First-principles data

Ni2Ge in P63/mmc, Cd substituting for Ge, 16.7% Cd by LDA => density of states within about 0.4 eV of the Fermi energy 0.603 states/eV per atom
Ti2CN in R-3m by BLYP => density of states within about 0.4 eV of the Fermi energy 0.323 states/eV per atom
rhombohedral Mn₂NF in R3̄m by r2SCAN+rVV10 (remark: not the ground state) => density of states within about 0.4 eV of the Fermi energy 0.358 states/eV per atom, spin polarisation of the electronic states near the Fermi level -2.87 %, largest single-site spin moment (m_max) 3.969 Bohr magnetons
tetragonal BaYCu₂O₅ in P4/mmm, cobalt-for-copper substitution, 1-in-8 replacement by SCAN (remark: doubtful: the cells may be in different spin or electronic states, so their differences needn't come from the stated change) => density of states within about 0.4 eV of the Fermi energy 0.190 states/eV per atom, total spin magnetic moment of the cell 1.999 Bohr magnetons
C16 Zr₂Ni in I4/mcm by r2SCAN => density of states within about 0.4 eV of the Fermi energy 1.049 states/eV per atom
Ti4PtAl7 in Pmmm, neutral Ti vacancy (next to 10 Al and 2 Ti), 24-atom cell by r2SCAN => density of states within about 0.4 eV of the Fermi energy 0.551 states/eV per atom
cubic Zr₄H₇O in P4̄3m, niobium-for-zirconium substitution, 1-in-8 replacement by PBEsol => density of states within about 0.4 eV of the Fermi energy 0.347 states/eV per atom
trigonal HfMoCN in P3m1, phosphorus-for-nitrogen substitution, 1-in-9 replacement by SCAN => density of states within about 0.4 eV of the Fermi energy 0.352 states/eV per atom
Ba3Sr2Al9 in R3m by PBE => density of states within about 0.4 eV of the Fermi energy 0.470 states/eV per atom, Sr₅Al₉–Ba₅Al₉ mixing energy (R3̄m endmembers as reference) 10.29 meV/atom
Pt3Ni4Ge3Si in P3m1 by MS2 => density of states within about 0.4 eV of the Fermi energy 0.420 states/eV per atom
PtSeTe in P3m1, neutral Te-on-Pt antisite, 27-atom cell by PBE => density of states within about 0.4 eV of the Fermi energy 0.350 states/eV per atom
Si2CGe in Pmn21, B substituting for C, 25% B by LDA => density of states within about 0.4 eV of the Fermi energy 0.084 states/eV per atom
orthorhombic TiMoSi in Ima2, germanium-for-silicon substitution, 1-in-8 replacement by PBE => density of states within about 0.4 eV of the Fermi energy 0.784 states/eV per atom
monoclinic Sb₃GaSe₄Te₂ in Cm by vdW-DF-C09 => density of states within about 0.4 eV of the Fermi energy 0.219 states/eV per atom
YCu2 in Imma, neutral Y vacancy, 24-atom cell by PBEsol (remark: doubtful: the average over energy may be far from the value at the Fermi level itself, and can even change the other way) => density of states within about 0.4 eV of the Fermi energy 0.611 states/eV per atom
trigonal Mg₃LiAu₂ in P3̄m1 by PBEsol => density of states within about 0.4 eV of the Fermi energy 0.285 states/eV per atom, MgAu–MgLi mixing energy (Pm3̄m endmembers as reference) -109.2 meV/atom